ZrHf4Co (P4/mmm) (+1.2% uniaxial strain along [001]) was studied in SevenNet-l3i5 (machine-learned potential), where its strain energy equals 0.514 meV/atom and its axial stress under uniaxial loading (tensile positive) equals 0.668 GPa.